Formula  Space group  Functional  G<sub>VRH</sub> [GPa]  Isotropic Young's modulus in the Voigt–Reuss–Hill (VRH) scheme [GPa]  C<sub>11</sub> [GPa]  C<sub>12</sub> [GPa]  C<sub>13</sub> [GPa]  C<sub>33</sub> [GPa]
LaMnCo2  R-3m  SevenNet-0 (machine-learned potential)  24.51  67.55  158.1  80.35  68.68  103.2